crystal	case	functional	remark	internuclear distance of the oxygen-hydrogen bond [angstrom]	d_min(O–Al) [angstrom]	O-Al bond length (max) [angstrom]	bond length between surface O and adsorbate Al [angstrom]	H···acceptor distance of the hydrogen bond donated to O [angstrom]
hydroxylated α-Al2O3(0001) surface with 15.3 bridging OH groups per nm²	surface O atom (bonded to H and 2 Al, and to Al of the adsorbate; donating an H bond to O; 0.2 Å above the adsorbate-free surface's top heavy atom) beside the adsorbed product of the step O-SiMe3* + Al2Me6 → O-Al2Me5* + SiMe4 (earlier: SiMe3(NMe2) binds at O-H and loses NMe2 as HNMe2), coverage = 0.73/nm2	r²SCAN+rVV10	the product may have lower forms	0.99	1.88	2.27	1.87	1.81